Q: What does DFT (r2SCAN) give for an O atom (bonded to 1 Ga and 3 Zn; 2.61 Å from the defect) at an O vacancy holding one H (charge -1; as H on metal; the missing O was bonded to 1 Ga and 2 Zn; nearest metals Zn at 1.6 Å, Ga at 1.7 Å, Zn at 2.1 Å, Zn at 2.8 Å and Zn at 3.7 Å) in amorphous InGaZnO4 of low density (5.24 g/cm³) (remark: such values missed their lab check; a learned potential made the glass; it may ionize in a larger cell; metals trap two of the electrons, and in HSE06 such forms are almost never as stable as charge +1)?
A: The NQCC C_Q for ¹⁷O is 3.53 MHz and the ηQ is 0.86.